According to rVV10, C6H9N3S2 (No. 4) has a smallest first-neighbour distance of carbon of 1.084 Å and a maximum distance from C to its first-shell neighbors of 1.693 Å.